| Formula | System | Method | Remark | Shortest Mo–Mo bond [angstrom] | Length of the longest molybdenum–molybdenum bond [angstrom] | Substrate–adsorbate bond distance d(Mo–O) [angstrom] | Substrate–adsorbate bond distance d(Mo–C) [angstrom] |
|---|---|---|---|---|---|---|---|
| bare Mo(110) slab | surface Mo atom (bonded to 10 Mo, and to O and C of the adsorbate; level with the adsorbate-free surface's top heavy atom; one of 4 alike) beside intact adsorbed dicobalt hexacarbonyl tert-butylacetylene, areal coverage of 0.65 per square nanometer | r²SCAN+rVV10 | partly dissociated, with a bond stretched by over 18% | 2.65 | 3.16 | 2.17 | 2.26 |